{"compound": "non-crystalline La2O3", "system": "reaction La-O + HCl → La-Cl + H-O of one molecule with one La-O bond, at one 2.78 Å bond picked for a low transition state and for a low product, with the attacked La bonded to 7 O, and the leaving O to 4 La at angles of 83°, 103° and 163° to the bond", "method": "PBE0-D3(BJ) on r2SCAN+rVV10 geometries", "remark": "the same calculation in r2SCAN+rVV10 missed its lab check on reaction energies; a learned potential made the glass; other bonds change too; the search is unsure in glasses with a metal; the molecule falls apart with no barrier; counted from a lower form of the glass", "product-state energy with the free molecule plus empty glass as the zero of energy (negative = more stable) [eV]": -3.06}